Interstitial Cu in MgZnSe2 in P-4m2 (an ordered alloy) was studied in DD-RSH-CAM (remark: a lower state may be missing; not converged with the cell's size; less sure for a partly filled d or f shell; a charge may not be stable; this method missed its lab check), where its (+1/+2) level relative to the valence band maximum equals 0.14 eV and its (+1/+2) level's depth below the conduction band minimum equals 3.61 eV. Within ωB97M-V/SMD//B3LYP-D4 with 12 explicit outer waters, [Ge(OH)<sub>6</sub>]2- + C<sub>6</sub>H<sub>5</sub>NO<sub>2</sub> = [Ge(C<sub>6</sub>H<sub>4</sub>NO<sub>2</sub>)(OH)<sub>5</sub>]2- + H<sub>2</sub>O (aqueous) (ligand, in any protonation state: picolinate) (remark: not checked against measurements, and ωB97M-V/SMD's mean absolute error on binding constants is 2.5 log units) is found to have a log10(K<sub>eq</sub>) at T = 25 °C of 1.9 and a standard Gibbs free energy of reaction at 25 °C of -10.8 kJ/mol.